Simulation summary

With r2SCAN meta-GGA, we obtain for As on Si's site in β-Si3N4 [P63/m] (net spin 1 μB at charge 0 and 0 μB at charge -1, in a metastable form at charge -1) (remark: one charge is never the lowest (negative U); one vibration describes it poorly; such values missed their lab check) a mean number of phonons emitted (Huang–Rhys factor) on relaxing in charge state 0 from the charge -1 geometry of 34, an effective phonon energy at charge 0, 0/-1 configuration coordinate of 35 meV, a mean number of phonons emitted (Huang–Rhys factor) on relaxing in charge state -1 from the charge 0 geometry of 30, an effective phonon energy at charge -1, 0/-1 configuration coordinate of 34 meV, a PL band width W(0 K) for electron capture by the 0 state of 0.47 eV and a luminescence band width at 0 K for capture of a hole by the defect with charge -1 of 0.55 eV.

With r2SCAN meta-GGA, we obtain for the point defect Rh(Zr) in monoclinic zirconia (total magnetic moment 1 μB for q = -4 and 0 μB for q = -5, metastable configuration at q = -4) (remark: one charge is never the lowest (negative U); it has rearranged away from the named sites; a lower electronic state was found; one vibration describes it poorly; such values missed their lab check) a mean number of phonons emitted (Huang–Rhys factor) on relaxing in charge state -4 from the charge -5 geometry of 54, an effective phonon energy at charge -4, -4/-5 configuration coordinate of 15 meV, a mean number of phonons emitted (Huang–Rhys factor) on relaxing in charge state -5 from the charge -4 geometry of 68 and an effective phonon energy at charge -5, -4/-5 configuration coordinate of 19 meV.

Calculations on the point defect Pt(Si) in quartz (silica) [No. 154] (N↑ − N↓ equivalent to 2 μB at q = 0 and 1 μB at q = -1) with HSE06 hybrid DFT (remark: one vibration describes it poorly; such values missed their lab check) yield a mean number of phonons emitted (Huang–Rhys factor) on relaxing in charge state 0 from the charge -1 geometry of 40, an effective phonon energy at charge 0, 0/-1 configuration coordinate of 18 meV, a mean number of phonons emitted (Huang–Rhys factor) on relaxing in charge state -1 from the charge 0 geometry of 35, an effective phonon energy at charge -1, 0/-1 configuration coordinate of 21 meV, a PL band width W(0 K) for electron capture by the 0 state of 0.51 eV and a luminescence band width at 0 K for capture of a hole by the defect with charge -1 of 0.52 eV.

Calculations on Ni on Hf's site in monoclinic HfO2 [P21/c] (net spin 2 μB at charge -2 and 1 μB at charge -3) with HSE06 hybrid DFT (remark: one vibration describes it poorly; from an extrapolated curve; such values missed their lab check) yield a mean number of phonons emitted (Huang–Rhys factor) on relaxing in charge state -3 from the charge -2 geometry of 72.

Calculations on the point defect Cᵢ in wurtzite aluminum nitride (total magnetic moment 0 μB for q = +2 and 1 μB for q = +1, metastable configuration at q = +2) with HSE06 hybrid DFT (remark: one vibration describes it poorly; such values missed their lab check) yield a mean number of phonons emitted (Huang–Rhys factor) on relaxing in charge state +2 from the charge +1 geometry of 15, an effective phonon energy at charge +2, +2/+1 configuration coordinate of 88 meV, a mean number of phonons emitted (Huang–Rhys factor) on relaxing in charge state +1 from the charge +2 geometry of 16 and an effective phonon energy at charge +1, +2/+1 configuration coordinate of 94 meV.

With HISS, we obtain for P on Si's site next to interstitial H in 4H-SiC [P63mc] (on the quasi-cubic site of Si, net spin 0 μB at charge +2 and 1 μB at charge +1, in a metastable form at charge +1) (remark: one charge is never the lowest (negative U); it has rearranged away from the named sites; the pair isn't bound at some charges; one vibration describes it poorly; from an extrapolated curve; such values missed their lab check) a mean number of phonons emitted (Huang–Rhys factor) on relaxing in charge state +1 from the charge +2 geometry of 18.

Calculations on the point defect S(O) in B1 magnesium oxide (N↑ − N↓ equivalent to 0 μB at q = +4 and 1 μB at q = +3) with r2SCAN meta-GGA (remark: one charge is never the lowest (negative U); the spin is unsure; an unsure charge correction; one vibration describes it poorly; one charge would lose its carrier to a band; from an extrapolated curve; such values missed their lab check) yield a mean number of phonons emitted (Huang–Rhys factor) on relaxing in charge state +4 from the charge +3 geometry of 67.

With HSE06 hybrid DFT, we obtain for the point defect Hᵢ in sinoite (disilicon dinitride oxide) (N↑ − N↓ equivalent to 1 μB at q = 0 and 0 μB at q = -1) (remark: one charge is never the lowest (negative U); one vibration describes it poorly; such values missed their lab check) a mean number of phonons emitted (Huang–Rhys factor) on relaxing in charge state 0 from the charge -1 geometry of 44, an effective phonon energy at charge 0, 0/-1 configuration coordinate of 49 meV, a mean number of phonons emitted (Huang–Rhys factor) on relaxing in charge state -1 from the charge 0 geometry of 23, an effective phonon energy at charge -1, 0/-1 configuration coordinate of 103 meV and a luminescence band width at 0 K for capture of a hole by the defect with charge -1 of 0.60 eV.